First-principles data

[DFT (r2SCAN)] HgMo₆S₈ Chevrel phase: colour CIELAB (L*) = 72, colour CIELAB (a*) = 2, colour CIELAB (b*) = -1, colour CIELAB (C*) = 3
[r2SCAN+U+rVV10] monoclinic Cu₂RhBr₆ in C2/m, no. 12: site moments (Cu) = 0.26 μB
[DFT (r2SCAN)] tetragonal Hf₄RhZn in P4/mmm, no. 123: energy of formation = -0.4 eV per atom
[DFT (r2SCAN)] Ag5Se2F2 in C2/m: mean Bader basin volume (Ag) = 19.6 Å³, mean Bader basin volume (Se) = 24.2 Å³, mean Bader basin volume (F) = 12.8 Å³
[r2SCAN+U] Cr2(SO4)3 in R-3: electron mass (in the ab plane) = 4.7 m_e, electron mass (along c) = 3.8 m_e
[r2SCAN+rVV10] C12H12N2O4S2 in C2/c: distance to the next valence band = 0.00 eV
[DFT (r2SCAN)] orthorhombic ScZr₂P₃ in Pnma, no. 62: absorption of a small sphere in water (400 to 700 nm) = 16 μm²/μm³, absorption of a small sphere in water (700 to 1350 nm) = 13 μm²/μm³
[r2SCAN+rVV10] rhombohedral Sr₃La₃ScTe₈ in R-3m, no. 166: electrons per atom (filled shells, La 5d) = 2.0, electrons per atom (filled shells, La 4f) = 0.2, band centre from the Fermi level (filled shells, La 4f) = -2.80 eV, electrons per atom (filled shells, Sc 3d) = 1.7, band centre from the Fermi level (filled shells, Sc 3d) = -3.11 eV, electrons per atom (filled shells, Te 5s) = 1.7
[r2SCAN+rVV10] triclinic C₁₄H₁₈Cl₂N₆O₆ in P-1, no. 2: distance to the next valence band = 0.17 eV
[DFT (r2SCAN)] monoclinic Mg₆In₂Ga in C2/m, no. 12: resistivity times mean free path along worst axis = 14.2 ×10⁻¹⁶ Ω m²
[r2SCAN+U] monoclinic MgCrF₅ in P2₁/c, no. 14: quadrupole coupling size (Cr) = 16.4 MHz, highest NQR line (Cr) = 8.24 MHz
[DFT (r2SCAN)] Cs2TcF6 in P-3m1: gap slope with pressure = -14.4 meV/GPa, computed gap slope with log volume = 0.36 eV, computed least direct gap slope with log volume = 0.33 eV, log moment slope with log volume = 0.01, hydrostatic bulk modulus = 24.9 GPa
[r2SCAN+rVV10] CuInCr4Te8 in F-43m: mean Bader charge (Cu) = 0.27 e, mean Bader charge (In) = 0.80 e, mean Bader charge (Cr) = 1.03 e, mean Bader charge (Te) = -0.65 e
[DFT (r2SCAN)] tetragonal RaCoAm₂S₅ in I4/mcm, no. 140: plasma frequency = 0.57 eV, rms Fermi velocity = 0.70 ×10⁵ m/s, resistivity times mean free path = 115 ×10⁻¹⁶ Ω m², lowest plasma frequency = 0.55 eV, highest plasma frequency = 0.61 eV, resistivity times mean free path along best axis = 96.9 ×10⁻¹⁶ Ω m²
[DFT (r2SCAN)] Ta3C2As in P63/mmc: mean Bader basin volume (Ta) = 11.9 Å³, mean Bader basin volume (C) = 11.7 Å³, mean Bader basin volume (As) = 19.2 Å³
[DFT (r2SCAN)] Th2Fe2In in Cmmm: sizes of spin moments (with spin-orbit coupling, Fe) = 2.43 μB